| formula | symmetry | system | functional | volume per atom [Å^3/atom] |
|---|---|---|---|---|
| HfTi2MoC2N2 | C2 | chemically ordered, C2 | DFT (r2SCAN) | 10.5 |
| Sn4Pb2STe5 | P3m1 | +3% uniaxial strain parallel to [11-20] | DFT (r2SCAN) | 32.7 |
| WPd7 | I4/mmm | at a pressure of 3 GPa | PET-MAD-S 1.6 (machine-learned potential) | 14.7 |
| ScIn3N4 | Pm-3m | - | DFT (PBEsol) | 12.2 |